formula	system	theory	TS bond length of the reacting C–H pair [Å]	TS bond length of the reacting H–Ru pair [Å]	TS bond length of the reacting C–Ru pair [Å]
bare Ru(0001)	reaction Hf(NMe2)4 → C8H23HfN4* + H* (by C-H scission; Hf(NMe2)4 = tetrakis(dimethylamido)hafnium) at a full inhibitor layer of acetylacetone (enol) (bound by Hacac → C5H7O2* + ½ H2; 2.5 per nm²), less one molecule per cell,, 1.57 nm² cell	r²SCAN+rVV10	1.63	1.65	2.40